Simulation summary

compound  symmetry  system  method  result
rhombohedral Al3 Fe1 Y2  #166  -  DFT (r2SCAN)  largest atomic moment 2.86 μB; magnetisation 0.27 T; size of the spin polarisation at Fermi level 19 %; lead of parallel spins over the best other order 14 meV per magnetic atom
AgCdF6  P-1  -  hybrid DFT (HSE06)  theoretical least direct gap 2.00 eV
tetragonal Be1 La15 Ni20 O10 P20  #87  without spin polarization  DFT (r2SCAN)  density 6.23 g/cm³; cohesive energy 5.48 eV/atom; states at Fermi level 0.37 per eV per atom
rock-salt TaC (100)  -  -  RPBE  adsorption energy of H by RPBE 0.13 eV